First-principles data

- KGd₂CuS₄ (Cmcm): r2SCAN meta-GGA 1D u_rms(K) at 0 K 0.064 angstrom, 1D u_rms(Gd) at 0 K 0.035 angstrom, 1D u_rms(Cu) at 0 K 0.051 angstrom, 1D u_rms(S) at 0 K 0.052 angstrom
- FeGa2S4 (I-42m): r2SCAN meta-GGA 1D u_rms(Fe) at 0 K 0.048 angstrom, 1D u_rms(Ga) at 0 K 0.043 angstrom, 1D u_rms(S) at 0 K 0.051 angstrom
- ScVO₃ (Pnma): r2SCAN+U 1D u_rms(Sc) at 0 K 0.043 angstrom, 1D u_rms(V) at 0 K 0.036 angstrom, 1D u_rms(O) at 0 K 0.055 angstrom
- Sr3ScRhO6 (R-3c): r2SCAN meta-GGA 1D u_rms(Sr) at 0 K 0.038 angstrom, 1D u_rms(Sc) at 0 K 0.039 angstrom, 1D u_rms(Rh) at 0 K 0.029 angstrom, 1D u_rms(O) at 0 K 0.056 angstrom
- Na₃GeTe₃ (P2₁/c): r2SCAN+rVV10 1D u_rms(Na) at 0 K 0.087 angstrom, 1D u_rms(Ge) at 0 K 0.044 angstrom, 1D u_rms(Te) at 0 K 0.049 angstrom
- Nb₂Co₂GaBi (I4̄2d): r2SCAN meta-GGA 1D u_rms(Nb) at 0 K 0.033 angstrom, 1D u_rms(Co) at 0 K 0.037 angstrom, 1D u_rms(Ga) at 0 K 0.039 angstrom, 1D u_rms(Bi) at 0 K 0.028 angstrom
- MnSiF6 (R-3): r2SCAN+U 1D u_rms(Mn) at 0 K 0.046 angstrom, 1D u_rms(Si) at 0 K 0.043 angstrom, 1D u_rms(F) at 0 K 0.063 angstrom
- Dy₂TiO₅ (Pnma): r2SCAN meta-GGA 1D u_rms(Dy) at 0 K 0.030 angstrom, 1D u_rms(Ti) at 0 K 0.036 angstrom, 1D u_rms(O) at 0 K 0.055 angstrom
- O3-NaRhO₂ (R3̄m): r2SCAN meta-GGA 1D u_rms(Na) at 0 K 0.059 angstrom, 1D u_rms(Rh) at 0 K 0.029 angstrom, 1D u_rms(O) at 0 K 0.050 angstrom
- barium metaphosphate (BaP₂O₆) (P2₁/c): r2SCAN meta-GGA 1D u_rms(Ba) at 0 K 0.039 angstrom, 1D u_rms(P) at 0 K 0.043 angstrom, 1D u_rms(O) at 0 K 0.062 angstrom
- samarium orthoniobate (SmNbO₄) (C2/c): r2SCAN meta-GGA 1D u_rms(Sm) at 0 K 0.031 angstrom, 1D u_rms(Nb) at 0 K 0.033 angstrom, 1D u_rms(O) at 0 K 0.057 angstrom
- PdSnSe₃ (C2/m): r2SCAN+rVV10 1D u_rms(Pd) at 0 K 0.040 angstrom, 1D u_rms(Sn) at 0 K 0.041 angstrom, 1D u_rms(Se) at 0 K 0.046 angstrom